DFT results

- Sn3SiO8 in Pmmm, at the lattice parameters of Sn3GeO8: PBEsol average distance from each atom to its closest neighbor 1.974 Å, average nearest-neighbor distance at the 6-coordinate Si site 1.927 Å